1. monoclinic SnSeS (C2/m): r²SCAN+rVV10 vibrational free energy at 50 K 31 meV/atom, vibrational free energy at 100 K 27 meV/atom, vibrational free energy at 200 K 8 meV/atom, vibrational free energy at 298 K -22 meV/atom, vibrational free energy at 600 K -158 meV/atom, vibrational free energy at 1000 K -396 meV/atom
2. MoSi2-type Ti2Zn: DFT (r2SCAN) vibrational free energy at 50 K 34 meV/atom, vibrational free energy at 100 K 32 meV/atom, vibrational free energy at 200 K 15 meV/atom, vibrational free energy at 298 K -11 meV/atom, vibrational free energy at 600 K -136 meV/atom, vibrational free energy at 1000 K -360 meV/atom